Simulation summary

crystal & symmetry & case & measured & functional & remark & conduction-band effective mass [m0] \\
\hline
triclinic AsGa$_3$In$_2$N$_4$ & P1 & +0.8% uniaxial strain along [001] & - & DFT (PBEsol) & doubtful: the gap is so narrow that the bands may be inverted & 0.03 \\
Cd3In2GeO8 & Cm & - & - & DFT (PBEsol) & doubtful: the gap is so narrow that the bands may be inverted & 0.14 \\
rhombohedral I$_6$PbSn & R3 & - & - & PBEsol+D3 & - & 0.99 \\
GaAlIn2O6 & Cm & (001) biaxial strain, ε = +1.5% & - & DFT (PBEsol) & - & 0.24 \\
tetragonal GeO$_4$Si & I4$_1$md & +1% uniaxial strain along [110] & - & revPBE+D3(BJ) & - & 0.33 \\
Ge3Si3N8 & C2 & - & - & DFT-LDA & - & 0.35 \\
rhombohedral Al$_2$BiO$_6$Sc & R3 & +3% biaxial strain in the (0001) plane, other dimensions held & - & DFT (PBE) & - & 0.70 \\
zinc-blende InP & F-43m & - & electron mass = 0.077 m_e (conductivity) & DFT (PBE) & - & 0.04 \\